First-principles data

Task: estimate the PBEsol on r²SCAN geometries result for vacancy-mediated palladium diffusion in TiSi₂ (space group #63) (on the Ti site, paired with a V_Ti, axes a < c < b) (remark: not checked against measurements; activation energies built on it missed their lab check).
Answer: activation energy for migration in the [001] direction 4.00 eV, upper bound on the migration barrier within the (010) plane 4.93 eV, upper bound on the barrier to 3D long-range migration, E_m 6.39 eV and energy of the highest solute–vacancy exchange transition state above the lowest-energy solute–vacancy pair 4.00 eV